{"compound": "LuOCl", "space_group": "P4/nmm", "method": "DFT (PBE)", "calculated Eg (direct) [eV]": 4.53}
{"compound": "TcGaGe", "space_group": "I4mm", "method": "DFT (r2SCAN)", "calculated Eg (direct) [eV]": 0.87}
{"compound": "SbCNCl6", "space_group": "Cm", "method": "r²SCAN+D4", "calculated Eg (direct) [eV]": 2.46}
{"compound": "Lu2WO6", "space_group": "P2/c", "method": "hybrid DFT (HSE06)", "calculated Eg (direct) [eV]": 4.81, "D_calc [g/cm3]": 9.70, "energy relative to competing phases [meV atom⁻¹]": -13}
{"compound": "Ba5SrO2(CO4)2", "space_group": "P21", "method": "DFT (r2SCAN)", "calculated Eg (direct) [eV]": 4.41}
{"compound": "BaAgSe2", "space_group": "C2/m", "method": "HSEsol", "calculated Eg (direct) [eV]": 1.53, "D_calc [g/cm3]": 6.03, "energy relative to competing phases [meV atom⁻¹]": 69}
{"compound": "Cd2GeSe4", "space_group": "I-4", "method": "r²SCAN+rVV10", "calculated Eg (direct) [eV]": 1.42}
{"compound": "Ca5Se4I2", "space_group": "R3m", "method": "hybrid DFT (HSE06)", "calculated Eg (direct) [eV]": 3.98}
{"compound": "MgThI5Br", "space_group": "P1", "system": "nonmagnetic calculation", "method": "r²SCAN+U", "calculated Eg (direct) [eV]": 3.28}
{"compound": "NaNbSe2", "space_group": "P63/mmc", "method": "DFT (PBE)", "calculated Eg (direct) [eV]": 1.17}
{"compound": "CsErO(OH)2", "space_group": "Cmc21", "method": "hybrid DFT (HSE06)", "remark": "4f levels left out", "calculated Eg (direct) [eV]": 5.18}
{"compound": "Bi2TiO5", "space_group": "I4mm", "method": "hybrid DFT (HSE06)", "calculated Eg (direct) [eV]": 3.50}
{"compound": "LaScTe3", "space_group": "Pnma", "method": "BEEF-vdW", "calculated Eg (direct) [eV]": 0.71}
{"compound": "K2NaOsO6", "space_group": "Fmm2", "method": "hybrid DFT (HSE06)", "calculated Eg (direct) [eV]": 2.73, "D_calc [g/cm3]": 4.32}
{"compound": "EuCr2O4", "space_group": "P2/c", "method": "r²SCAN+U", "calculated Eg (direct) [eV]": 0.25}
{"compound": "Sb2Se3", "space_group": "I-43d", "method": "hybrid DFT (HSE06)", "calculated Eg (direct) [eV]": 2.27, "observed": "Sb2Se3 (orthorhombic, Pnma): smallest direct gap = 1.17 eV (298 K)"}